Formula & Symmetry & Case & Method & Remark & Result \\
\hline
V3Te & Pm-3n & - & PBEsol+DMFT & - & calculated band gap 0.00 eV \\
PbSn5Se2S4 & C2 & - & PBE0-1/3 & doubtful: it includes the strain energy of another functional's geometry & energy of mixing from PbSn5Se6 and PbSn5S6 in the C2/m structure 4.099 meV/atom \\
Ti6In2N & - & (111) film, about 10 Å thick (on the ordered crystal's own axes), with Sc for the outermost In & DFT (PBEsol) & - & work function 4.09 eV \\
Cs2PoI6 & Fm-3m, cubic & - & HSEsol & - & calculated smallest direct gap 2.663 eV \\
BaAg2HfSe4 & I222, orthorhombic & - & r2SCAN meta-GGA & - & energy of formation -1.20 eV per atom \\
CoGaGe & F-43m & (110) surface, 7.9 Å film & HSE06 hybrid DFT & doubtful: it includes the strain energy of another functional's geometry & surface energy 1.35 J/m² \\
Cd2Zn4S3Se3 & P3m1, trigonal & Sb-on-S substitution (site 1 of 3), on 1 of 12 sublattice sites & AM05 & doubtful: it includes the strain energy of another functional's geometry & substitution energy 2.50 eV \\
K2HgCl4 & C2/m & (010) surface, 10.4 Å film & DFT-LDA & - & electron affinity 4.65 eV \\
W2NiB2 & Immm, orthorhombic & C-on-B substitution, on 1 of 14 sublattice sites & HSE06 hybrid DFT & - & density of states within about 0.4 eV of the Fermi level 0.229 states/eV per atom \\
SnSb2Te4 & R-3m, rhombohedral & Lu-on-Sb substitution, on 1 of 8 sublattice sites & rVV10 & - & substitution energy -2.70 eV \\
ordered ScSBr0.5I0.5 & Pmm2, orthorhombic & Se-on-Br substitution, on 1 of 4 sublattice sites & DFT-LDA & - & calculated widest gap near the Fermi level 1.297 eV; calculated gap between filled and empty levels 0.000 eV \\
Hg6AsP3Cl4 & P1 & - & rev-vdW-DF2 & - & energy of formation -0.30 eV per atom \\
MnRu2As & P4/mmm, tetragonal & neutral As antisite on the Mn site, pure-element reservoirs, 32-atom supercell & PET-OMat-S (machine-learned potential) & - & defect formation energy 0.35 eV \\
MnAl6 & Cmcm & - & SCAN+rVV10 & - & density of states within about 0.4 eV of the Fermi level 0.301 states/eV per atom \\
Hf5Ga & Cmmm & Li substituting for Ga, 1 in 6 & r2SCAN+SOC & - & density of states within about 0.4 eV of the Fermi level 0.965 states/eV per atom \\
Ba3CaMg & Cmcm & - & SCAN+rVV10 & doubtful: it includes the strain energy of another functional's geometry & energy of formation 0.05 eV per atom \\
perovskite ScVO3 & - & - & r2SCAN meta-GGA & - & largest spin moment on one atom 1.591 μB \\
PdAsO4 & I4_1md, tetragonal & (110) surface, slab thickness = 4.6 Å & HSEsol & - & work function 7.77 eV \\
Ti2Ni2Ga & P4/mbm, tetragonal & - & r2SCAN+rVV10 & - & volume 13.5 Å³ per atom \\
YScSb & P4/nmm, tetragonal & (100) surface, slab thickness = 4.3 Å & r2SCAN+SOC & - & density of states within about 0.2 eV of the Fermi level 1.444 states/eV per atom \\
Ca2Pt3Zn & R-3m, rhombohedral & neutral interstitial N atom, supercell of 24 atoms & r2SCAN meta-GGA & - & largest shift of a host atom 0.404 Å \\
Ni6CuGe & P-6m2 & neutral Ni vacancy (site 2 of 2), 24-atom cell & DFT (PBEsol) & - & mean outward shift of the defect site's first shell of neighbours -0.025 Å; largest shift of a host atom 0.056 Å \\
SrCu3 & P6_3/mmc, hexagonal & - & r2SCAN meta-GGA & - & lattice constant a 4.173 Å; lattice constant c 10.47 Å; density 5.855 g/cm³; mean distance to the nearest neighbour 2.572 Å; shortest distance between two atoms 2.436 Å \\
ScSe2 & P-1, triclinic & two-dimensional (2D) nanosheet, 1L nanosheet & r2SCAN+D3(BJ) & - & ionization potential 6.35 eV \\
AlB5N6 & C2, monoclinic & In-on-B substitution (site 2 of 3), on 1 of 20 sublattice sites & DFT-LDA & doubtful: it includes the strain energy of another functional's geometry & substitution energy 5.94 eV \\
FePt3Ni4 & Immm & (010) surface, 7.5 Å film & r2SCAN meta-GGA & - & mean distance to the nearest neighbour 2.526 Å; distance between the film's outermost nuclei 5.743 Å; shortest distance between two atoms 2.472 Å \\
MgLaCuGa2 & I-4m2, tetragonal & Cd-on-Mg substitution, on 1 of 5 sublattice sites & DFT (PBEsol) & - & density of states within about 0.4 eV of the Fermi level 0.507 states/eV per atom \\
Pd6CuGa & P4/mmm, tetragonal & neutral interstitial N atom, supercell of 32 atoms & DFT (PBEsol) & doubtful: the cells may differ in a second way, such as a distortion that only some of them made, so their differences needn't come from the stated change & density of states within about 0.4 eV of the Fermi level 0.850 states/eV per atom \\
Y5Sc3As7P & R3m, rhombohedral & - & DFT (PBEsol) & - & shear modulus (Hill average) 54.34 GPa; Young's modulus (Hill average) 134.9 GPa; energy of mixing from Y5Sc3As8 and Y5Sc3P8 in the R-3m structure 4.746 meV/atom; Poisson's ratio (Hill average) 0.241; longitudinal speed of sound in a polycrystal 5.469 km/s; transverse speed of sound in a polycrystal 3.193 km/s \\
ZnSnAsSb & Cc, monoclinic & - & HSE06 hybrid DFT & - & calculated widest gap near the Fermi level 0.448 eV; calculated gap between filled and empty levels 0.448 eV \\
ordered Ta2Te2.5Se0.5 & Pm, monoclinic & - & DFT (PBEsol) & - & density 10.48 g/cm³; mean distance to the nearest neighbour 2.703 Å; lattice constant a 6.877 Å; lattice constant b 3.537 Å; lattice constant c 9.679 Å; β of the conventional cell 104.2 ° \\
Mg9In4 & I4/m, tetragonal & Au-on-Mg substitution (site 3 of 3), on 1 of 27 sublattice sites & DFT (PBEsol) & - & substitution energy -0.65 eV \\